Calculated properties

CaMg4Ir (Pmma) | r2SCAN meta-GGA | principal EFG component V_zz at the Ir site: -7.54 ×10²¹ V/m² | electric field gradient asymmetry η at the iridium nucleus: 0.16